Calculated properties

We ran rev-vdW-DF2 on Sc3N2 [P-3m1] and found that its enthalpy of formation is -1.7 eV atom⁻¹.

We ran r²SCAN on lutetium scandate (LuScO<sub>3</sub>) [P6<sub>3</sub>cm, No. 185] and found that its enthalpy of formation is -3.8 eV atom⁻¹.

When Ta<sub>3</sub>Si [P4<sub>2</sub>/n, No. 86] is calculated with r²SCAN, the enthalpy of formation is -0.5 eV atom⁻¹. Measurements on it find a formation enthalpy of -154 kJ/mol, or -0.399 eV/atom (298 K).

When Tc<sub>4</sub>N [C2/m, No. 12] is calculated with r²SCAN, the enthalpy of formation is 0.0 eV atom⁻¹.

We ran GGA-PBEsol on YBiHf2O8 [P2] and found that its enthalpy of formation is -2.8 eV atom⁻¹.

When LuYO<sub>3</sub> [P6<sub>3</sub>/mmc, No. 194] is calculated with r²SCAN, the enthalpy of formation is -3.8 eV atom⁻¹.

We ran r²SCAN on TiTaB3 [Cmcm] and found that its enthalpy of formation is -1.0 eV atom⁻¹.

When TiCrB3 [Cmcm] is calculated with r²SCAN, the enthalpy of formation is -0.8 eV atom⁻¹.